According to DFT (PBEsol), the orthorhombic ordered WSi1.5Ge0.5 (010) surface [Amm2] (4.6 Å film) has an E_surf of 2.29 J/m².
At the hybrid DFT (HSE06) level, the orthorhombic MgH2OCl2 (100) surface [Pnma] (13.2 Å film) shows an E_surf of 0.20 J/m².
According to PET-OMat-S (machine-learned potential), the monoclinic V3Se4 (110) surface [C2/m] (12.8 Å film) (remark: not the ground state) has an E_surf of 0.67 J/m².
At the SevenNet-0 (machine-learned potential) level, the trigonal In3CuCo (11-20) surface [P3m1] (6.6 Å film) shows an E_surf of 0.68 J/m².
According to hybrid DFT (HSE06), the tetragonal SnAg5Mg4 (110) surface [P4/mmm] (4.8 Å film) (remark: doubtful: it includes the strain energy of another functional's geometry) has an E_surf of 0.67 J/m².
At the DFT (PBEsol) level, the tetragonal CoRb2F4 (001) surface [I4/mmm] (6.8 Å film) shows an E_surf of 0.13 J/m².
According to hybrid DFT (HSE06), the rhombohedral TlO3Cl (11-20) surface [R3m] (11.9 Å film) has an E_surf of 0.08 J/m².
At the HSE12 level, the rhombohedral In2Au4Sb (11-20) surface [R-3m] (9.0 Å film) (remark: doubtful: it includes the strain energy of another functional's geometry) shows an E_surf of 0.48 J/m².
According to HISS, the (001) surface of MgAgCl3 [P21/m] (17.7 Å film) (remark: doubtful: it includes the strain energy of another functional's geometry) has an E_surf of 0.05 J/m².
At the MACE-MPA-0+D3(BJ) (machine-learned potential) level, the orthorhombic ordered Rb0.5Li0.5Br (001) surface [Immm] (7.7 Å film) shows an E_surf of 0.35 J/m².
At the DFT (r2SCAN) level, the rhombohedral Ni5Pt3 (11-20) surface [R3m] (6.6 Å film) (remark: doubtful: it includes the strain energy of another functional's geometry) shows an E_surf of 2.13 J/m².
According to DFT (r2SCAN), the trigonal ScY2N3 (11-20) surface [P-3m1] (5.0 Å film) has an E_surf of 2.77 J/m².